First-principles data

[hybrid DFT (HSE06)] monoclinic ZrO2 (P2_1/c), vanadium on the Zr site, charge -1, spin 1, about C1 symmetry, nucleus: Zr with 7 O at 2.08 to 2.27 Å, 3.42 Å from the atom with the most spin (remark: hardly checked against measurements for such a metal; the isotropic part lacks core polarization): axial ⁹¹Zr hyperfine coupling b (A∥ = a + 2b) = -0.28 MHz